DFT results

Within r2SCAN+rVV10, SrSi6N8 (100) (Imm2) with a ZrN (100) (Fm-3m) overlayer is found to have a shortest film–substrate distance of 1.81 angstrom and an interface dipole potential step ΔV of -1.98 eV. InP (001) covered by AuSn was studied in r²SCAN, where its interfacial energy per unit area (γ_int) equals 0.64 J m-2. the interface between crystalline MoWN2 and amorphous Al2O3, with 7 O/nm² at the interface was studied in r2SCAN with HSE06 band edges (remark: a learned potential made the glass; doubtful), where its p-type SBH equals 2.504 eV. CoSi (100) (P213) with an YSe (100) (Fm-3m) overlayer was studied in r2SCAN+rVV10, where its work per unit area to separate the interface into two free surfaces equals 1.98 J m-2, its shortest film–substrate distance equals 2.51 angstrom and its Φ(YSe) − Φ(CoSi) equals -1.45 eV. Within r2SCAN with HSE06 band edges, Si (110) covered by PtSi, with interfacial W (remark: this method failed its lab check) is found to have an n-type SBH of 0.70 eV and a p-type SBH of 0.42 eV. Within r²SCAN, La occupying the Ti site at the junction of C49 TiSi2(021) with Si(110) (1.19×10¹⁴ cm⁻²) (remark: an idealized interface; this method failed its lab check) is found to have a change in the conduction-band Schottky barrier with dopant segregation (doped − undoped) of -0.03 eV. Within r2SCAN with HSE06 band edges, Ga2AsP (001) covered by Ta (remark: this method failed a lab check: a barrier's change between two contacts on one III–V crystal; this method failed a lab check: a barrier's change between two nitrides or other such compounds on Si or Ge) is found to have an n-type SBH of 1.07 eV and a p-type SBH of 0.73 eV. GaAs (110) covered by TaGe2 was studied in r2SCAN with HSE06 band edges (remark: this method failed a lab check: a barrier's change between two contacts on one III–V crystal; this method failed a lab check: a barrier's change between two nitrides or other such compounds on Si or Ge), where its n-type SBH equals 0.41 eV and its p-type SBH equals 0.82 eV. Within HSE06 + spin-orbit coupling, In0.6875Al0.3125P/Al0.4375Ga0.5625As on GaP0.5625Sb0.4375(001) is found to have a conduction band offset of Al0.4375Ga0.5625As with respect to In0.6875Al0.3125P of 0.032 eV, a valence band offset of In0.6875Al0.3125P with respect to Al0.4375Ga0.5625As of -0.402 eV, a calculated energy gap of In0.6875Al0.3125P of 2.107 eV and a calculated energy gap of Al0.4375Ga0.5625As of 1.737 eV. Within r2SCAN+rVV10, Tl2PtCl6 (100) (Fm-3m) with a SrSiO3 (10-1) (C2/c) overlayer is found to have a work per unit area to separate the interface into two free surfaces of 0.51 J m-2, a shortest film–substrate distance of 2.51 angstrom and an interface dipole potential step ΔV of 0.24 eV. the N-ended Ta2N (0001) (ε-Fe2N type)–Ba (110) interface was studied in r2SCAN+rVV10, where its reversible work per unit area to separate the interface into two free surfaces equals 1.96 J m-2, its adhesion energy W_ad (capped at twice the metal's surface energy) equals 0.80 J m-2, its contact angle equals 0 ° and its interlayer distance at the interface equals 2.04 angstrom. AlSb (001) covered by Hf was studied in r2SCAN with HSE06 band edges (remark: this method failed a lab check: a barrier's change between two contacts on one III–V crystal; this method failed a lab check: a barrier's change between two nitrides or other such compounds on Si or Ge), where its n-type SBH equals 0.93 eV and its p-type SBH equals 0.64 eV. Fe3Mo on amorphous Al2O3 was studied in r2SCAN with HSE06 band edges (remark: a learned potential made the glass; doubtful), where its p-type SBH equals 4.116 eV. Within r2SCAN+rVV10, the HfO2 (210) (polar orthorhombic hafnia structure)–AgMg (110) interface is found to have an interlayer distance at the interface of 1.71 angstrom. R-3m NaYS2(10-14) on F-43m SiGe(110) was studied in r2SCAN+rVV10 with HSE06 band edges, where its valence band offset of NaYS2 with respect to SiGe equals -2.55 eV and its conduction band offset of NaYS2 with respect to SiGe equals -0.37 eV. Sr2Ge (001) (Pnma) with a Zn2V2O7 (021) (C2/m) overlayer was studied in r2SCAN+rVV10, where its work per unit area to separate the interface into two free surfaces equals 1.73 J m-2, its shortest film–substrate distance equals 1.95 angstrom and its interface dipole potential step ΔV equals 3.07 eV. LaNi3 on GaN(000-1) was studied in r2SCAN with HSE06 band edges (remark: this method failed its lab check), where its n-type SBH equals 1.06 eV and its p-type SBH equals 2.09 eV. VB on Si(001) was studied in r2SCAN with HSE06 band edges (remark: this method failed its lab check), where its n-type SBH equals 0.50 eV and its p-type SBH equals 0.62 eV. Within r²SCAN, Ge (001) covered by TiSi2 is found to have an interfacial energy per unit area (γ_int) of 1.27 J m-2. BeTe (001) covered by WSi2 was studied in r2SCAN with HSE06 band edges (remark: this method failed a lab check: a barrier's change between two contacts on one III–V crystal; this method failed a lab check: a barrier's change between two nitrides or other such compounds on Si or Ge), where its n-type SBH equals 1.73 eV and its p-type SBH equals 0.68 eV. Nb3Te (110) (Pm-3n)/MgSc2S4 (110) (Fd-3m) was studied in r2SCAN+rVV10 with HSE06 band edges (remark: this method failed a lab check: a barrier's change between two metals on one substrate), where its n-type SBH equals 0.08 eV and its p-type SBH equals 2.53 eV. Within r²SCAN, Si (001) covered by Zr5Si3, with interfacial Cl is found to have an interfacial energy per unit area (γ_int) of 0.67 J m-2. Within r²SCAN, 4H-SiC with an amorphous Y0.8Si0.2O1.6 overlayer (remark: a learned potential made the glass) is found to have a density ρ of the insulating film of 4.620 g cm⁻³ and a gate dielectric optical permittivity ε_opt of 3.504. Zn (0001) (P63/mmc)/BaSe (100) (Fm-3m) was studied in r2SCAN+rVV10 with HSE06 band edges (remark: this method failed a lab check: a barrier's change between two metals on one substrate), where its n-type SBH equals 0.83 eV and its p-type SBH equals 1.83 eV.